Computed values

## unsupported 6-cation-layer ZrO$_2$ (110) slab cleaved from the tetragonal P42/nmc phase, indexed on a 3.6 × 3.6 × 5.2 Å cell, with 2 HCl taken up on each face per 26 Å² cell
one-shot HSE06 on r2SCAN+rVV10 orbitals and geometries results
remark: not checked against measurements; it may have no barrier to the lower form; only metastable
surface energy per unit area (mean of both faces, relative to the crystal and free HCl at 0 K): 0.10 J/m^2
E − E$_{ref}$ (ref.: bulk monoclinic P21/c with isolated HCl at 0 K): 123.6 meV per cation
E$_{ads}$ per HCl on the clean slab (negative if exothermic): -1.393 eV

## unsupported 5-cation-layer Hf$_{0.5}$Zr$_{0.5}$O$_2$ (101) slab cleaved from the tetragonal P42/nmc phase, indexed on a 3.6 × 3.6 × 5.2 Å cell, Hf and Zr in alternate planes, with 2 × (O replaced by 2 F) on each face per 45 Å² cell
r2SCAN+rVV10 results
remark: not checked against measurements
surface energy per unit area (mean of both faces, relative to the crystal and free HF and H2O at 0 K): -0.11 J/m^2
relative energy (references: monoclinic P21/c bulk, free HF and free H$_2$O, 0 K): 62.9 meV per cation
parent bulk phase energy with the monoclinic (P21/c) bulk set to zero: 94.9 meV per cation
energy of the exchange reaction between the bare film and HF, evolving H$_2$O, per O replaced by 2 F (negative if exothermic): -2.281 eV
magnitude of the vacuum potential step across the slab: 0.04 eV
IP − IP_bare (each from the bulk valence band edge and averaged over both faces): 1.53 eV

## a free-standing (100) film of 5 cation layers cut from non-polar orthorhombic (Pbcn) HfO2, indexed on a 4.9 × 5.7 × 5.2 Å cell, bare
PBEsol on r2SCAN+rVV10 geometries results
remark: not checked against measurements
surface energy per unit area (mean of both faces): 1.93 J/m^2
energy difference E − E$_m$ (m: bulk monoclinic P21/c phase): 849.1 meV per cation
parent bulk phase energy with the monoclinic (P21/c) bulk set to zero: 133.1 meV per cation
magnitude of the vacuum potential step across the slab: 0.00 eV